We ran DFT-PBEsol on Ta on the Sc site (TaSc) in ScAl2 (P63/mmc) (1 in 12) and found that its substitution energy is 1.0 eV.

We ran DFT-r2SCAN on Mo on the Nb site (MoNb) in Nb2WCo9 (P4/mmm) (1 in 8) and found that its substitution energy is 0.8 eV.

When Cu substituting for Ni (site 2 of 3) in MgHf2Ni9 (C2/m) (1 in 27) is calculated with MACE-MPA-0 (machine-learned potential), the substitution energy is -0.1 eV.

We ran DFT-PBEsol on Zn on the Nb site (ZnNb) in cation-ordered rock salt Li3NbO4 (1 in 4) and found that its substitution energy is 10.8 eV.

We ran DFT-HSE06 on Mn on the Mo site (MnMo) (site 2 of 2) in beta-MgMoO4 (C2/m) (1 in 4) (remark: doubtful: it includes the strain energy of another functional's geometry) and found that its substitution energy is 5.2 eV.

We ran DFT-PBEsol on W substituting for Mo in V5MoFe2 (I4/mmm) (1 in 4) and found that its substitution energy is 0.2 eV.

We ran BEEF-vdW on Ag on the In site (AgIn) in Pd4In3 (R-3) (1 in 12) (remark: doubtful: it includes the strain energy of another functional's geometry) and found that its substitution energy is 0.7 eV.

We ran SCAN+rVV10 on Eu on the Y site (EuY) (site 2 of 4) in Ba3Y4O9 (R3) (1 in 8) (remark: doubtful: it includes the strain energy of another functional's geometry) and found that its substitution energy is 2.1 eV.

We ran DFT-r2SCAN on Cd on the Au site (CdAu) in Y3Au2Al3 (P31m) (1 in 6) and found that its substitution energy is 1.4 eV.

We ran DFT-PBEsol on O on the N site (ON) (site 4 of 6) in ScGa2Al3N6 (P3m1) (1 in 18) and found that its substitution energy is -0.8 eV.

We ran BEEF-vdW on Pd substituting for Au in AuCu3 (Pmmm) (1 in 8) (remark: doubtful: it includes the strain energy of another functional's geometry) and found that its substitution energy is -0.4 eV.

When Fe on the Al site (FeAl) in D0c Pt3Al (1 in 8) is calculated with DFT-PBEsol, the substitution energy is 2.3 eV.